Calculated properties

## Bi3SbTe6 (space group No. 166), H(i) center, chemically ordered alloy
HSE06 results
distance from the H atom to its nearest neighbour, Te (charge +1): 1.73 Å
distance from the H atom to its nearest neighbour, Sb (charge -1): 1.72 Å